At the evGW0 from r2SCAN level, tetragonal Tl4WO5 (I4, #79) shows a smallest direct gap from eigenvalue self-consistent GW0 of 3.38 eV.

At the evGW0 from r2SCAN level, arsenolite (As4O6) shows a smallest direct gap from eigenvalue self-consistent GW0 of 6.95 eV. In experiments on As4O6 (Fd-3m), the band gap is 4.0 eV (senarmontite type).

According to evGW0 from r2SCAN, tetragonal Pb2Bi2O4Se (I4/mmm, #139) has a smallest direct gap from eigenvalue self-consistent GW0 of 2.35 eV.

According to evGW0 from r2SCAN, monoclinic NaAlTeS (C2/c, #15) has a smallest direct gap from eigenvalue self-consistent GW0 of 4.08 eV.